With HSE06, we obtain for CaRuN3 (Cmcm) (fixed CaFeN3 cell) a theoretical band gap Eg of 0.00 eV.
Calculations on LaIBr (P21/m) with rVV10 yield a ΔHf of -1.87 eV per atom.
Calculations on C6H10Se6 (C2) (at p = 6 GPa) with rVV10 yield a directionally averaged hole effective mass (harmonic mean) of 2.127 m_0.
Calculations on PdFe15 (Pm-3m) with MACE-MPA-0 (machine-learned potential) (remark: without LO-TO splitting) yield a top zone-centre optical mode of 256 cm^-1.
Calculations on Mg3Y2CuAu (Amm2) with PBEsol yield a theoretical band gap Eg of 0.00 eV.
With PET-OMAD-S (machine-learned potential), we obtain for Ca2Ag (P-62m) an arithmetic mean of the Voigt and Reuss shear moduli of 13.24 GPa, a modulus of elasticity (Hill average) of 34.62 GPa, an energy relative to the I4/mcm phase of 10.74 meV/atom, a νH of 0.308, a polycrystalline longitudinal sound velocity of 3.659 km/s and a shear sound speed (polycrystalline) of 1.928 km/s.
With r2SCAN, we obtain for Sr2Ni4Mg3Zn3 (Cmmm) a cell volume per atom of 18.1 Å³ per atom.
Calculations on ordered Sn0.5625Si0.4375 (P3m1) (at p = 2 GPa) with LDA yield a density of states N(E) averaged over approximately EF ± 0.4 eV of 0.177 states/eV per atom.
Calculations on AgGaSe2 (Pmn21) with PBEsol yield a density of states N(E) averaged over approximately EF ± 0.4 eV of 0.089 states/eV per atom and a total energy with respect to the I-42d-ordered phase of 75.32 meV/atom.
With WC, we obtain for ordered PbMgS0.5Se1.5 (P4mm) an average electron effective mass of 0.56 m_0.
Calculations on L12 TiAl3 (under uniaxial strain of -1% in the [110] direction) with PBEsol (remark: without LO-TO splitting) yield a top zone-centre optical mode of 360 cm^-1.
With RPA@r²SCAN, we obtain for KNaMnH6 (F-43m) (remark: doubtful: it includes the strain energy of another functional's geometry) a ΔHf of -0.10 eV per atom.
Calculations on infinite-layer SrCuO2 (P4/mmm) with r2SCAN yield a Debye temperature from elastic wave velocities of 496.0 K.
With PBEsol, we obtain for CrN (I4/mmm) (-1% uniaxial strain along [100]) a total magnetic moment per atom of 0.00 Bohr magnetons per atom.
With r2SCAN, we obtain for Ti2Ag3 (Cmcm) a cell volume per atom of 17.0 Å³ per atom.
Calculations on ZrP2O6H2 (P-3m1) with r2SCAN yield a theoretical min. direct gap of 4.955 eV.
Calculations on NbV2W9 (Immm) with HSE06 yield a cell volume per atom of 15.5 Å³ per atom.
With PBEsol, we obtain for CaAl2P2 (P63/mmc) a bulk modulus of 71 GPa.
Calculations on Gd2CoAl4Si2 (I4/mmm) ([110]–[001] shear strain: +4.5%) with PBEsol+DMFT yield a max. long-lived d moment (PM state) of 0.055 μ_B, a max. instantaneous d moment of 1.291 μ_B and a quasiparticle mass enhancement of 1.047.
Calculations on Cd2Pb2S2SeTe (Amm2) with HSE06 yield a theoretical min. direct gap of 1.348 eV.
With PBE0-1/3, we obtain for ordered Cd0.75Hg0.25Te (Pc) a theoretical band gap Eg of 2.17 eV. In the lab, Cd0.75Hg0.25Te (alloy, F-43m) shows an optical gap of 1.03 eV (film, electrodeposited, annealed at 300 C, optical absorption).
With LAK, we obtain for ordered Zn0.8Hg0.2S0.4Te0.6 (Cm) a directionally averaged hole effective mass (harmonic mean) of 0.429 m_0.
With PBEsol, we obtain for stannite Cu2ZnGeS4 a directionally averaged hole effective mass (harmonic mean) of 0.248 m_0 and a median of the energy distribution of optical transitions of 4.063 eV.
With HSE06, we obtain for PbTiO3 (Amm2) a theoretical min. direct gap of 3.588 eV.